Simulation summary

Within r²SCAN, the (112̄1) GdFeNi₄ surface in P6̄m2 is found to have a surface energy of 1.93 J/m². Mn₂Pd₅In in P4/mmm was studied in r²SCAN, where its density equals 10.22 g/cm³, its energy above competing phases equals -1 meV/atom, its cohesive energy equals 4.20 eV/atom and its states at Fermi level equals 0.30 per eV per atom.